Calculated properties

r²SCAN+rVV10 gives Mo₂B(101) grown on GdAlO₃(001) (remark: this method failed a lab check: work of separation) a separation work of 2.39 J m-2.